First-principles data

crystal & space group & system & method & energy to give off solid Sr [eV per Sr atom] & relative mass loss Δm/m$_0$ for the first Sr removal step [%] \\
\hline
tetragonal Ba1 Bi1 Sr1 & I4/mmm, no. 139 & species: Sr & r2SCAN+rVV10 & 0.12 & 6.7 \\